| crystal | system | method | remark | ΔE_seg for the most stable segregation site, bulk Mo substitutional reference (negative = attractive) [eV] |
|---|---|---|---|---|
| As at the Σ11 (332) symmetric tilt grain boundary about [1-10] in bcc Mo | 1 solute atom per 0.93 nm² | PBEsol | the same calculation in r2SCAN missed its lab check | -0.76 |